Simulation summary

[r²SCAN+U] Y5Mo2O12 in C2, monoclinic, Mo and Y on each other's sites, charge: 0: close anti-site pair energy = 2.46 eV
[r2SCAN] Sc6Ru7Ga16 in Fm-3m, Ga and Sc on each other's sites, charge: 0 (remark: ends as another defect, in which an exchanged atom lies far from the site that it was given): close anti-site pair energy = -0.20 eV